Calculations on Sn₂GeSiO₈ (Pm, no. 6) ((001) biaxial strain, ε = +0.5%) with DFT-PBE yield a longest distance from Si to its first shell of neighbours of 1.931 Å and a strain normal to the (001) plane of -0.562 %.